DFT results

formula; space group; system; theory; remark; result
LaNiPd₃In; R3m; -; GGA-PBEsol; -; formation energy -0.59 eV per atom
TaPt; Pm-3m; -; EAM (force field); doubtful: the cell is unstable against strain in DFT; "longitudinal speed of sound in a polycrystal 3.804 km/s; transverse speed of sound in a polycrystal 1.620 km/s; elastic Debye temperature 209.7 K"
ZrCu4Cd; F-43m; -; MACE-MPA-0 (machine-learned potential); -; volume 14.7 Å³ per atom
ordered Sc₂Cd₀.₅Zn₀.₅Cu; R-3m; (0001) biaxial strain, ε = -1.5%; BEEF-vdW; -; density of states within about 0.2 eV of the Fermi level 0.953 states/eV per atom
AgAuGa2S4; P2221; -; TASK; -; computed smallest direct gap 1.542 eV
Sr2PtO4; Cmmm; -; GGA-PBEsol; -; computed band gap 0.79 eV
ScCrFe₂C; P4/mmm; -; HSE03; -; net magnetic moment 1.23 μB per atom
C₅H₄N₂O₃Se₂; P-1; same cell size and shape as C₅H₄N₂O₃S₂; r2SCAN0; -; computed smallest direct gap 4.078 eV
KVSe2O8; C2/m; on the lattice of KVS2O8; r²SCAN; -; largest spin moment on one atom 1.808 μB
NaBrF₆; R-3m; -; EV93; -; "mean electronic relative permittivity 2.278; long-wavelength refractive index (mean over directions) 1.509; birefringence (extraordinary less ordinary index) -0.018"
AgAlSe₂O₈; C2/m; at p = 4 GPa; GGA-PBEsol; -; volume 12.0 Å³ per atom
Rb₂KAu₃Sb₂; R-3m; same cell size and shape as Rb₂KAg₃Sb₂; r²SCAN; -; "mean distance to the nearest neighbour 3.111 Å; mean distance from the Au site to its 2 nearest neighbours 2.686 Å"
GeCO4; I-4; -; optB88-vdW; without LO-TO splitting; highest zone-center phonon frequency 951 cm⁻¹
Zn2Ge2PAs3; P1; +1% uniaxial strain along [100]; GGA-PBEsol; -; "energy relative to the unstrained cell 0.606 meV/atom; uniaxial stress, positive in tension 0.995 GPa"
ordered In₀.₈₇₅Ga₀.₁₂₅Se₀.₆₂₅S₀.₃₇₅; P3m1; at p = 4.5 GPa; rVV10; -; computed smallest direct gap 0.285 eV
Hf₂ZrNi₄As₄; I-42m; same cell size and shape as Hf₂ZrNi₄Sb₄; HSE06; -; "computed smallest direct gap 1.165 eV; hole mass (harmonic mean over directions) 0.291 m_e"
BaCrF₆; R-3m; ferromagnetic (10-11) planes stacked antiferromagnetically; SOGGA; -; computed band gap 0.00 eV
Sc₃IrRhGe; I4/mmm; -; GAM; doubtful: it relaxed to a cell whose proportions differ from the given one's by over 8%; density of states within about 0.4 eV of the Fermi level 0.588 states/eV per atom
Cr₂Mn₃Al; P4/mmm; (100) biaxial strain, ε = -0.75%; TM; -; volume 11.1 Å³ per atom
Ba₄YBiO₈; Cmmm; same cell size and shape as Ba₄YSbO₈; HSE06; -; computed smallest direct gap 3.729 eV
Mg₂PbSnS₄; P2/m; -; r²SCAN; doubtful; mean electron effective mass 0.33 electron masses
MgPdGa; I4mm; -; r²SCAN; -; "elastic constant C13 70.76 GPa; elastic constant C33 113.2 GPa; elastic constant C44 71.63 GPa; Poisson's ratio (Hill average) 0.305"
InRhF₆; R-3; -; LDA; doubtful; hole mass (harmonic mean over directions) 6.022 m_e
Ti₂InN; R3m; (11-20) biaxial strain, ε = -4.5%; GGA-PBEsol; -; "density of states within about 0.2 eV of the Fermi level 0.497 states/eV per atom; mean Fermi velocity 2.952 10⁵ m/s; energy relative to the unstrained cell 59.36 meV/atom; mean in-plane stress, positive in tension -15.89 GPa"